First-principles data

| compound | space group | method | result |
|---|---|---|---|
| monoclinic Mo₆Fe₃PtN₂ | P2₁ | r²SCAN | ρλ along the worst axis 42.2 ×10⁻¹⁶ Ω m²; charge-current spin polarization P_j 20 % |
| tetragonal Zr₂NiRhCu₂In₂ | P4̄m2 | r²SCAN | ρλ along the worst axis 15.5 ×10⁻¹⁶ Ω m² |
| hexagonal La₂Tc₂Br | P6₃/mmc | r2SCAN+rVV10 | ρλ along the worst axis 319 ×10⁻¹⁶ Ω m² |
| tetragonal EuInN | P4/nmm | r²SCAN | ρλ along the worst axis 43.0 ×10⁻¹⁶ Ω m²; charge-current spin polarization P_j -59 % |
| monoclinic Pd₈In₂Sn | C2/m | r²SCAN | ρλ along the worst axis 12.2 ×10⁻¹⁶ Ω m² |
| monoclinic Mg₆GaAl₂ | C2/c | r²SCAN | ρλ along the worst axis 18.6 ×10⁻¹⁶ Ω m² |
| tetragonal La₅PdTe₄ | I4/mmm | r2SCAN+rVV10 | ρλ along the worst axis 30.1 ×10⁻¹⁶ Ω m² |
| monoclinic Co₄BP₃ | Pm | r²SCAN | ρλ along the worst axis 40.5 ×10⁻¹⁶ Ω m² |
| hexagonal Hf₃Pd₂Zn₃ | P6̄2m | r²SCAN | ρλ along the worst axis 20.6 ×10⁻¹⁶ Ω m² |
| Pd4Pt3 | C2/m | r²SCAN | ρλ along the worst axis 9.79 ×10⁻¹⁶ Ω m² |
| monoclinic Cr₂TiS₄ | C2/m | r²SCAN | ρλ along the worst axis 264 ×10⁻¹⁶ Ω m²; charge-current spin polarization P_j 7 % |
| Sc3CrC3 | Cmcm | r²SCAN | ρλ along the worst axis 58.1 ×10⁻¹⁶ Ω m²; charge-current spin polarization P_j 23 % |
| rhombohedral MgZr₃Co₄ | R3̄m | r²SCAN | ρλ along the worst axis 17.4 ×10⁻¹⁶ Ω m²; charge-current spin polarization P_j 52 % |
| Sr2PdCuGa4 | Amm2 | r²SCAN | ρλ along the worst axis 20.0 ×10⁻¹⁶ Ω m² |
| tetragonal La₂Ir₄ZnSb₃ | P4̄m2 | r²SCAN | ρλ along the worst axis 50.3 ×10⁻¹⁶ Ω m² |
| orthorhombic Y₃Ru₂Ge₃ | Cmcm | r²SCAN | ρλ along the worst axis 50.4 ×10⁻¹⁶ Ω m² |